Crystal & Symmetry & System & Functional & Remark & Result \\
\hline
(11$\bar{2}$0) SnInSb surface & P3m1, #156 & 4.3 Å film & r2SCAN+SOC & - & average DOS within approximately ±0.2 eV of the Fermi level 0.169 states/eV per atom \\
(110) Mn$_5$Nb$_4$Zr surface & P4/mmm, #123 & 4.3 Å film & DFT-LDA & doubtful & average DOS within approximately ±0.2 eV of the Fermi level 1.453 states/eV per atom \\
PbTi$_8$O$_9$ & R3m, #160 & far pair & DFT (PBEsol) & - & average DOS within approximately ±0.4 eV of the Fermi level 0.337 states/eV per atom; defect pairing energy (negative when pairing is favourable) -0.240 eV \\
SnSc$_2$MgO$_6$ & R3, #146 & Ag dopant on a Mg site (AgMg), 1 in 4 & r2SCAN+D3(BJ) & - & M$_{tot}$ per cell 1 μB; max. atomic spin moment m$_s$ 0.445 μB \\